formula	space group	case	functional	remark	result
HfZrO4	Cmmm	S on O's site, on the 4j site with 2 Hf + 1 Zr neighbours at a mean 2.10 Å	HSE06	an unsure finite-size correction; the host's gap may be too narrow	transition level above valence band (+6/+4) 1.87 eV; transition level below conduction band (+6/+4) 3.45 eV
gas-phase reaction In(OH)2 → In(OH) + OH	-	-	CCSD(T)//PBE0-D3(BJ)	not checked against measurements	bond dissociation enthalpy at 298 K 162.0 kJ/mol
disordered RuO2 layer on Ru(0001), with 3.8 OH per nm² (a model of ruthenium's native oxide)	-	reaction Hf(NMe2)4 → C8H23HfN4* + H* (by C-H scission; Hf(NMe2)4 = tetrakis(dimethylamido)hafnium) at a full inhibitor layer of aniline (bound by aniline + OH* → C6H6N* + H2O; 3.8 per nm²), less one molecule per cell,, 1.57 nm² periodic slab model	optB88-vdW//r²SCAN+rVV10	not checked against measurements; its electronic state is in doubt; one patch of a glass that a learned potential made	transition-state energy (relative to the separated reactants) -0.53 eV; activation barrier (from the adsorbed state) 0.75 eV; shift of the transition-state energy by the inhibitor (inhibited less uninhibited surface, each at its best site) 1.39 eV; reaction energy (from the separated reactants to the adsorbed products) -1.55 eV
bare (010) surface of NiSi (space group Pnma, b < a and b < c)	-	F atom (bonded to Si of the surface; one of 2 alike) of reacted octafluorocyclobutane (split into C4F6 (with no bond to the surface) and 2 × F (on Si)), areal coverage of 0.89 per square nanometer	RPBE ΔSCF on r²SCAN+rVV10 geometries	not checked against measurements; the thin slab distorts; the surface is metastable, as it has a lower form; other products may be lower	core-level F 1s binding-energy shift (relative to F bonded to C in gaseous C4F8, after adding the adsorbate-free surface's work function) -4.98 eV
bare (10-10) surface of GaN	-	etch step *NH + HF(g) → F (on 1 Ga) + *NH-H (HF splitting its H-F bond; once the site has reacted with 1 HF), lateral cell size: 0.99 nm²	transition-state theory on r²SCAN+rVV10	not checked against measurements; a higher saddle may lie on the way	log10 of the rate of crossing the barrier in s⁻¹ (from the gas at 1 Torr, per free site, 600 °C) 4.6; log10 of the rate constant of crossing the barrier in s⁻¹ (from the adsorbed state, 25 °C) -2.3; log10 of the rate constant of crossing the barrier in s⁻¹ (from the adsorbed state, 250 °C) 4.3; log10 of the rate constant of crossing the barrier in s⁻¹ (from the adsorbed state, 600 °C) 7.9
rhodium interstitial in amorphous HfSiO4	-	net charge +1, mean of the cells	HSE06 on r²SCAN geometries	not checked against measurements; a learned potential made the glass	barrier to migrate 10 Å from its lowest site 1.16 eV
isolated Ru adatom on a pseudomorphic Ir monolayer on Cu(111)	-	-	RPBE	not checked against measurements; functionals disagree on its spin; the added element's arrangement is assumed	hopping diffusion barrier in the easiest direction 0.339 eV
the gas-phase dissociation Ru(dmpd)2 → Ru(dmpd) + dmpd	-	dmpd: 2,4-dimethylpentadienyl	r²SCAN-D4//ωB97X-D3(BJ)	not checked against measurements	bond dissociation energy at 0 K 4.57 eV